Sn2Ge2SeS3, isolated sheet; r2SCAN+rVV10 (remark: doubtful); ionization potential 4.93 eV
CuCo4AlSe8 [F-43m], arsenic at the selenium position (next to 3 Co and 1 Cu), 6.25% As; PBE; unit-cell edge length a 10.14 Å; doped-site bond distance d_avg, averaged over the 4 nearest neighbours 2.372 Å; relative change in volume per atom -0.170 %
FeCr2S4 [Fd-3m], neutral sulfur interstitial, 28-atom cell; PBEsol; maximum host-atom displacement Δr_max 1.380 Å
WGeSi [I4mm], neutral germanium vacancy defect, 27-atom cell, from the pure elements; PBE; formation energy E_f 1.74 eV